Simulation summary

We ran r2SCAN+rVV10 on a nanosheet of Bi2Sb2S3Te3 (Cm, No. 8) (1 layer) (remark: doubtful) and found that its ionization potential is 5.59 eV.
When GeSiC2 (P3m1) is calculated with MACE-MPA-0 (machine-learned potential), the cell volume per atom is 11.5 Å^3/atom.
When In3PAs2 (Imm2, No. 44) is calculated with SevenNet-0 (machine-learned potential), the arithmetic mean of the Voigt and Reuss shear moduli is 19.56 GPa, the Young's modulus (Voigt–Reuss–Hill average) is 51.45 GPa, the Poisson's ratio (Voigt–Reuss–Hill average) is 0.315, the Vickers hardness (empirical model) is 2.954 GPa, the polycrystalline longitudinal sound velocity is 3.757 km s⁻¹ and the shear sound speed (polycrystalline) is 1.953 km s⁻¹.
When the (100) face of CoP (Pnma, No. 62) (5.0 Å film) is calculated with r²SCAN, the average nearest-neighbor distance is 2.163 angstrom, the height difference between the highest and lowest nuclei in the film is 4.315 angstrom and the separation of the closest pair of atoms is 2.154 angstrom.